Crystal  Space group  Theory  Remark  E − E(P3m1) [meV per atom]
PbHgSe2  P-3m1  WC  doubtful: it includes the strain energy of another functional's geometry  33.10
zincblende ZnS  #216  PET-OMat-S+D3(BJ) (machine-learned potential)  -  -0.08
rocksalt CdS  -  PBEsol  -  83.38